crystal, space group, system, theory, remark, result
Co5Ni3Pd2, Amm2, -, OFR2, -, density of states within about 0.2 eV of the Fermi energy 1.008 states/eV per atom; electron spin polarization in an energy window around E_F -70.80 %; highest spin moment of any atom 1.841 μ_B
Y2FeAu, P4/mmm, -, LDA+SOC, doubtful, density of states within about 0.2 eV of the Fermi energy 0.708 states/eV per atom; highest spin moment of any atom 0.027 μ_B
Re3Co, P63/mmc, -, DFT (r2SCAN), -, density of states within about 0.2 eV of the Fermi energy 0.893 states/eV per atom
Fe3Pt4Cu, P4/mmm, -, PBEsol+SOC, -, density of states within about 0.2 eV of the Fermi energy 0.676 states/eV per atom; highest spin moment of any atom 2.813 μ_B; maximum absolute site-resolved orbital moment m_orb 0.063 μ_B
WB4, Immm, +3.38% shear strain between [100] and [010], HISS+SOC, -, density of states within about 0.2 eV of the Fermi energy 0.054 states/eV per atom; strain energy 9.664 meV/atom; σ_shear 11.12 GPa
Lu3O, P63/mcm, -, hybrid DFT (HSE06), -, density of states within about 0.2 eV of the Fermi energy 0.666 states/eV per atom; shear modulus (VRH average) 44.96 GPa; aggregate Young's modulus Y (VRH) 111.9 GPa; elastic tensor component C11 125.3 GPa; elastic tensor component C12 57.10 GPa; elastic tensor component C13 34.57 GPa
RuCuAl4, P4/mmm, -, DFT (LDA), -, density of states within about 0.2 eV of the Fermi energy 0.453 states/eV per atom
Hf5ZrO2, C2, -, DFT (r2SCAN), -, density of states within about 0.2 eV of the Fermi energy 0.288 states/eV per atom
HfZrTa2NbC5, Imm2, +3% biaxial strain in the (001) plane, DFT (r2SCAN), -, density of states within about 0.2 eV of the Fermi energy 0.300 states/eV per atom; strain energy 39.26 meV/atom; average in-plane stress (σ_xx + σ_yy)/2 (tensile > 0) 16.98 GPa
Y2Zn2Co, Immm, at 15 GPa, DFT (PBEsol), -, density of states within about 0.2 eV of the Fermi energy 0.586 states/eV per atom
NbSiSe, P4/nmm, -, LDA (VWN), -, density of states within about 0.2 eV of the Fermi energy 0.444 states/eV per atom
NbRe2S3Se3, P3m1, -, r2SCAN+D3(BJ), -, density of states within about 0.2 eV of the Fermi energy 0.779 states/eV per atom
Ca2NiCu3Ga4, P-4m2, -, r2SCAN+rVV10, doubtful, density of states within about 0.2 eV of the Fermi energy 0.418 states/eV per atom
Hf4MnFe3, P4/mmm, at 8 GPa, DFT (LDA), -, density of states within about 0.2 eV of the Fermi energy 0.617 states/eV per atom; highest spin moment of any atom 0.000 μ_B
AlB3P4, R3m, -, DFT (PBEsol), -, density of states within about 0.2 eV of the Fermi energy 0.124 states/eV per atom
Pt5Sn2, P4/mmm, -, rev-vdW-DF2, -, density of states within about 0.2 eV of the Fermi energy 0.206 states/eV per atom